First-principles data

[EAM (force field)] AgCuAl (C2/m, monoclinic), (001) in-plane biaxial strain of +3%, no out-of-plane cell relaxation (remark: doubtful: it relaxed to a cell whose proportions differ from the given one's by over 8%): strain energy E_s = 21.79 meV per atom, mean in-plane stress σ_∥ (positive = tensile) = 6.908 GPa
[DFT (r2SCAN)] Pb4SeSTe2 (P4/mmm, tetragonal), +1.5% shear, axes [001] and [110]: strain energy E_s = 0.376 meV per atom, shear stress = 0.252 GPa
[PET-MAD-S 1.6 (machine-learned potential)] WMoN2 (Pmm2, orthorhombic), +6.75% shear, axes [010] and [100]: strain energy E_s = 13.93 meV per atom, shear stress = 6.944 GPa
[rigid-ion Morse (force field)] GeSi3O8 (Cmmm, orthorhombic), (001) plane strained biaxially by +1%: strain energy E_s = 2.218 meV per atom, mean in-plane stress σ_∥ (positive = tensile) = 3.997 GPa
[GFN1-xTB (tight binding)] Ga6AlP2As5 (Cm, monoclinic), ε_[100] = -1%, uniaxial: strain energy E_s = 0.433 meV per atom, uniaxial stress (tension positive) = -0.598 GPa
[DFT (PBEsol)] Sb6STe8, free-standing 2D crystal, +2.4% equibiaxial in-plane strain: strain energy E_s = 7.928 meV per atom, average in-plane stress σ_2D (+ tensile, − compressive) = 1.688 N/m
[DFT (PBEsol)] stishovite (SiO2) (P42/mnm), +4.5% uniaxial strain along [110], other dimensions held: strain energy E_s = 25.73 meV per atom, uniaxial stress (tension positive) = 22.16 GPa
[DFT (PBE)] Ni2AlSb (P4mm, tetragonal), (100) plane strained biaxially by +3% (remark: doubtful): strain energy E_s = 5.973 meV per atom
[hybrid DFT (HSE06)] rutile (titania), ε_[001] = -1.5%, uniaxial (remark: doubtful: it includes the strain energy of another functional's geometry): strain energy E_s = 4.043 meV per atom
[MACE-MPA-0 (machine-learned potential)] ZrHf3O8 (Cmmm, orthorhombic), +5.4% shear, axes [001] and [100]: strain energy E_s = 12.33 meV per atom, shear stress = 5.666 GPa
[DFT (LDA)] Hf2ZrTiS8 (P2/m, monoclinic), +3.38% shear, axes [010] and [001]: strain energy E_s = 1.224 meV per atom, shear stress = 0.573 GPa
[PET-OMat-S (machine-learned potential)] Y3C2Br (P-3m1, trigonal), (0001) in-plane biaxial strain of +1.5%, no out-of-plane cell relaxation: strain energy E_s = 5.849 meV per atom, mean in-plane stress σ_∥ (positive = tensile) = 3.104 GPa